r²SCAN+rVV10 on rescaled r²SCAN geometries run on HfN [Fm-3m], F interstitial (F_i), ground-state configuration, F adjacent to 4 Hf and 4 N, for HF reacting to give dissolved F and free H2 (remark: not checked against measurements) finished: E_sol (no ZPE) = 2.81 eV, zero-point-corrected dissolution energy (zero-point term from r²SCAN) = 2.80 eV
r²SCAN+rVV10 on r²SCAN geometries run on an extra Ga atom in hydrogenated amorphous silicon carbonitride (SiCN:H) with 21% H, charge +2, Fermi level at mid-gap, mean over cells' lowest sites (remark: not checked against measurements; the glass is a bond-switching model; the guest binds to a flaw of the glass in some cells; the glass settled further in some cells) finished: solution energy relative to bulk Ga = 1.39 eV, E_sol (ref. free Ga atom) = -1.64 eV
optB86b-vdW on r²SCAN geometries run on Ti2CN [I41/amd], substitutional Ru impurity at the Ti site (RuTi), atomically ordered alloy (remark: not checked against measurements) finished: dissolution energy of Ru with elemental bulk Ru and Ti as reference states = 4.10 eV
r²SCAN+rVV10 run on a-C:H with a hydrogen content of 36 at.% (simulation cell C96H54), one NO molecule, most stable site in a single supercell, center 2.57 Å from the nearest unperturbed host atom, shortest guest–host distance d(O–H) = 2.45 Å (remark: not checked against measurements; the glass is a bond-switching model; the search can miss sites where the gas takes an electron or reacts) finished: E_sol (vs. free gas, < 0 if bound) = -0.47 eV, zero-point energy correction to the solution energy = 0.02 eV
r²SCAN+rVV10 on r²SCAN geometries run on an extra Al atom in amorphous CaMgSi2O6, charge 0, mean over cells' lowest sites (remark: not checked against measurements; a learned potential made the glass; charge or spin leaves the guest in some cells) finished: solution energy relative to bulk Al = 0.47 eV, E_sol (ref. free Al atom) = -3.27 eV
PBEsol on r²SCAN geometries run on Nb4N3 [I4/mmm], substitutional Co impurity at the Nb site (CoNb), most stable of the symmetry-inequivalent sites (remark: not checked against measurements) finished: dissolution energy of Co with elemental bulk Co and Nb as reference states = 2.81 eV
PBEsol on r²SCAN geometries run on an extra Ir atom in amorphous TiB2, relaxed from the largest voids, mean over sites (remark: not checked against measurements; a learned potential made the glass; the glass settled further at some sites) finished: solution energy relative to bulk Ir = -1.19 eV
r²SCAN+rVV10 run on amorphous SiO2 with one OH group to six Si (modelled as Si36O75H6), one H2O molecule, at one cell's lowest site, centred 2.56 Å from the nearest atom of the undisturbed glass, closest contact O to H 1.72 Å (remark: not checked against measurements; the glass is a bond-switching model) finished: E_sol (vs. free gas, < 0 if bound) = -0.75 eV, zero-point energy correction to the solution energy = 0.11 eV
RPBE on rescaled r²SCAN geometries run on Mo [Im-3m], Cl interstitial (Cl_i), preferred site, Cl from HCl with H2 evolution (remark: not checked against measurements) finished: E_sol (no ZPE) = 7.18 eV, zero-point-corrected dissolution energy (zero-point term from r²SCAN) = 7.22 eV
DD-PBE0 on r²SCAN geometries run on interstitial Ni in a-SiCN:H with 39 at.% H, q = +1 e, Fermi level in mid-gap, arithmetic mean over the global-minimum sites of the cells (remark: not checked against measurements; the glass is a bond-switching model; the glass settled further in some cells) finished: E_sol (ref. free Ni atom) = -1.84 eV
PBEsol on r²SCAN geometries run on Ir [Fm-3m], Cu substitutional (CuIr) (remark: not checked against measurements) finished: solution energy of Cu relative to bulk Cu = 0.48 eV
r²SCAN+rVV10 run on methyl-terminated OSG (SiCOH) with Me/Si = 1.0 (Si22C22O33H66 cell), one Ar atom, most stable site in a single supercell, center 2.22 Å from the nearest unperturbed host atom, shortest guest–host distance d(Ar–H) = 2.74 Å (remark: not checked against measurements; the glass is a bond-switching model) finished: E_sol (vs. free gas, < 0 if bound) = -0.15 eV, zero-point energy correction to the solution energy = 0.01 eV